Computed values

| Formula | Theory | Remark | Conduction offset (film less substrate) [eV] |
|---|---|---|---|
| rhombohedral Al2O3(0001) on PbTe(111) | r²SCAN+rVV10 with HSE06 band edges | this method missed its lab check | 5.65 |